r2SCAN meta-GGA predicts that melt-quenched amorphous Bi8.9Ga5.4Te21.4O64.3 (remark: a learned potential made the glass) has a static dielectric constant ε0 of 20.279.

As measured, BiMnO3 (monoclinic perovskite, C2) has an ordered moment of 3.2 μB (for Mn, 20 K, neutron powder diffraction). B3LYP gives BiMnO3 [C2/c] a Mn spin moment of 3.32 μB.

r²SCAN + spin-orbit coupling predicts that Co2Ni5Pd2 [C2/m] has an orbital magnetic moment of cobalt with spins along [1 0 0.37] of 0.092 μB, an orbital magnetic moment of palladium with spins along [1 0 0.37] of 0.028 μB and a Pd orbital magnetic moment (spin quantization axis along b) of 0.027 μB.

r²SCAN+rVV10 predicts that the 193Ir Mössbauer effect in AsIrLa4Se2 [P2/m] has a quadrupolar splitting for Ir of 6.06 mm/s, an iridium electric field gradient (Vzz) of 38.9 ×10²¹ V/m² and an asymmetry parameter η of the Ir EFG tensor of 0.24.

r2SCAN meta-GGA gives BaTiGe2O7 [C2] a root-mean-square displacement of barium atoms along a at 298 K of 0.082 Å, a Ba rms displacement from equilibrium along b, ⟨u_b²⟩^(1/2), at 298 K of 0.080 Å, a √⟨u_c²⟩ of Ba at 298 K of 0.094 Å, a root-mean-square displacement of titanium atoms along a at 298 K of 0.066 Å, a Ti rms displacement from equilibrium along b, ⟨u_b²⟩^(1/2), at 298 K of 0.072 Å and a √⟨u_c²⟩ of Ti at 298 K of 0.071 Å.

HSE06 + spin-orbit coupling predicts that tungsten sulfide selenide (WSeS) [P-3m1] has an intrinsic a-axis conductivity per unit relaxation time (σa/τ) at T = 600 K of 2.3e-05 ×10¹⁸ per Ω m s and a ratio of c-axis electrical conductivity to relaxation time at 600 K without doping of 1.4e-05 ×10¹⁸ per Ω m s.

r²SCAN with HSE06 band edges predicts that S on N's site in Mg2NF [I41/amd] (in the growth that favours it most) (remark: further charges may be stable) has a defect formation energy ΔHD,q (q = +1, EF = EV) of -0.74 eV.

r²SCAN+rVV10 predicts that the 197Au Mössbauer effect in AuPtSe4 [C2/m] has a quadrupolar splitting for Au of -1.25 mm/s, a gold electric field gradient (Vzz) of -11.7 ×10²¹ V/m² and an asymmetry parameter η of the Au EFG tensor of 0.13.